SiO2 [P6322], -2.4% uniaxial strain along [11-20]
functional: HSE
remark: doubtful: the cells may differ in a second way, such as a distortion that only some of them made, so their differences needn't come from the stated change
lattice constant a: 5.081 Å
lattice constant c: 8.472 Å
mean transverse strain: -0.216 %
expt.: unstrained SiO2 (β-tridymite (intermediate), P6322): a = 5.01 Å

WInCl<sub>6</sub> [#216]
functional: r²SCAN
volume: 29.1 Å³/atom

Fe<sub>3</sub>N<sub>2</sub> [#139], AFM, alternating (110) planes
functional: HSE
net magnetic moment: 0.00 μB/atom

CrMoPt<sub>2</sub>Ni<sub>12</sub> [#65], shear strain of +1.5% between the [001] and [010] directions
functional: MACE-MPA-0 (machine-learned potential)
energy relative to the unstrained cell: 0.486 meV/atom
shear stress: 0.870 GPa

Ta6Te [C2/c]
functional: r²SCAN
mean distance from the Te site to its 7 nearest neighbours: 2.812 Å

Sn<sub>4</sub>Pb<sub>2</sub>S<sub>3</sub>Te<sub>3</sub> [#156]
functional: mBEEF
remark: doubtful: it includes the strain energy of another functional's geometry
formation energy: -0.32 eV/atom

Hf<sub>2</sub>ZrMoN<sub>2</sub> [#38], with the lattice vectors of Hf<sub>2</sub>TiMoN<sub>2</sub>
functional: r²SCAN
mean distance to the nearest neighbour: 2.088 Å
mean distance from the Zr site to its 3 nearest neighbours: 2.148 Å

Ba<sub>2</sub>HfOS<sub>3</sub> [#71], -0.5% biaxial strain parallel to (001)
functional: r²SCAN
energy relative to the unstrained cell: 0.879 meV/atom
mean in-plane stress, positive in tension: -1.044 GPa

ReZrSe<sub>4</sub> [#65]
functional: PET-OMat-S (machine-learned potential)
formation energy: -0.50 eV/atom

TeSe2 [Pa-3]
functional: LDA
remark: doubtful: it includes the strain energy of another functional's geometry
energy relative to the P41212 structure: 26.74 meV/atom

U<sub>2</sub>Cu<sub>2</sub>In [#127]
functional: GGA-PBEsol
remark: not the ground state
density: 12.35 g/cm³
mean distance to the nearest neighbour: 2.692 Å
lattice constant a: 8.261 Å
lattice constant c: 2.828 Å
mean distance from the Cu site to its 9 nearest neighbours: 2.806 Å

Na<sub>2</sub>MnTeO<sub>6</sub> [#146], AFM, alternating (10-11) planes
functional: HSE
net magnetic moment: 0.00 μB/atom